DFT results

| Formula | Symmetry | Theory | (ρλ)_max (worst transport axis) [×10⁻¹⁶ Ω m²] |
|---|---|---|---|
| V₅GaSi₂ | No. 140 | r²SCAN | 25.7 |
| BaMgAuZn₂ | No. 44 | r²SCAN | 16.4 |